Simulation summary

DFT (r2SCAN) run on Ca2Ir3Ge4 (Cmce, No. 64) finished: shortest Ir–Ge distance = 2.47 angstrom, shortest Ca–Ge distance = 3.01 angstrom
DFT (r2SCAN) run on VFeNiIr (Pmmm, No. 47) finished: shortest Fe–Ni distance = 2.58 angstrom, shortest V–Ir distance = 2.58 angstrom
DFT (r2SCAN) run on Sc5Ga2Te2 (Cmce, No. 64) finished: shortest Ga–Ga distance = 2.66 angstrom, shortest Sc–Ga distance = 2.82 angstrom, shortest Sc–Te distance = 2.98 angstrom
DFT (r2SCAN) run on La3PtSn3 (C2/m, No. 12) finished: shortest Pt–Sn distance = 2.73 angstrom, shortest Sn–Sn distance = 2.98 angstrom, shortest La–Pt distance = 3.20 angstrom, shortest La–Sn distance = 3.26 angstrom
DFT (r2SCAN) run on LiBaScS3 (Cmcm, No. 63) finished: shortest Li–S distance = 2.33 angstrom, shortest Sc–S distance = 2.59 angstrom, shortest Ba–S distance = 3.15 angstrom
DFT (r2SCAN) run on TlCO3 (R-3, No. 148) finished: shortest C–O distance = 1.29 angstrom, shortest Tl–O distance = 2.27 angstrom
DFT (r2SCAN) run on Y3Pt12Sb (P4/mmm) finished: shortest Pt–Pt distance = 2.84 angstrom, shortest Pt–Sb distance = 2.84 angstrom, shortest Y–Pt distance = 2.87 angstrom
DFT (r2SCAN) run on RaBi2O6 (P-31m) finished: shortest Bi–O distance = 2.12 angstrom, shortest Ra–O distance = 2.81 angstrom
r²SCAN+rVV10 run on Nd2PmIn3Te6 (C2/m, No. 12) finished: shortest Pm–Te distance = 3.16 angstrom, shortest Nd–Te distance = 3.17 angstrom, shortest In–Te distance = 3.37 angstrom
DFT (r2SCAN) run on RbMnZnH6 (P-6m2) finished: shortest Mn–H distance = 1.62 angstrom, shortest Zn–H distance = 1.84 angstrom, shortest Rb–H distance = 2.89 angstrom
DFT (r2SCAN) run on Ni9Ge2Sb (P4/mmm, No. 123) finished: shortest Ni–Ge distance = 2.49 angstrom, shortest Ni–Ni distance = 2.49 angstrom, shortest Ni–Sb distance = 2.54 angstrom
DFT (r2SCAN) run on CaMgAg5 (I-4m2, No. 119) finished: shortest Mg–Ag distance = 2.70 angstrom, shortest Ag–Ag distance = 2.80 angstrom, shortest Ca–Ag distance = 3.08 angstrom
r²SCAN+rVV10 run on C20H16N4O16Yb2 (P-1) finished: shortest Yb–O distance = 2.25 angstrom
DFT (r2SCAN) run on Cu2InSnS4 (I-42m) finished: shortest Cu–S distance = 2.32 angstrom, shortest In–S distance = 2.49 angstrom, shortest Sn–S distance = 2.61 angstrom
DFT (r2SCAN) run on CaMnZnP (P4/nmm, No. 129) finished: shortest Mn–P distance = 2.41 angstrom, shortest Zn–Zn distance = 2.69 angstrom, shortest Ca–P distance = 3.01 angstrom
DFT (r2SCAN) run on CaLa3Ni8 (R3m) finished: shortest Ni–Ni distance = 2.54 angstrom, shortest La–Ni distance = 2.94 angstrom, shortest Ca–Ni distance = 2.98 angstrom